Compound; Symmetry; Case; Method; Remark; Result
monoclinic HfO2; -; complex formed by In at the Hf position and Nb at the Hf position, charge -1, spin 1/2, about C1 symmetry, nucleus: In with 7 O at 2.12 to 2.39 Å, part of the defect, 3.84 Å from the atom with the most spin; HSE; -; "¹¹⁵In nuclear quadrupole coupling constant -71.0 MHz; electric field gradient asymmetry parameter 0.77; integrated spin magnetization in the atom's Voronoi volume 0.004 electrons; l = 0 projected spin population in the atom's PAW sphere 0.003 electrons; site-projected net spin of p character (PAW sphere) 0.001 electrons"
SiO2; P42/mnm; rutile-type structure, in tension along [001], other stresses relaxed; HSE06 on r2SCAN geometries; "the same calculation in r2SCAN missed its lab check; in r2SCAN an instability sets in before the peak"; ideal strength in tension, estimated at the strain where the r2SCAN stress peaks 68.3 GPa